HSEsol+SOC run on YPdNiIn (space group #216) finished: calculated band gap Eg = 0.00 eV
SCAN0 run on CuAgGaAlTe4 (space group #5) finished: calculated band gap Eg = 1.73 eV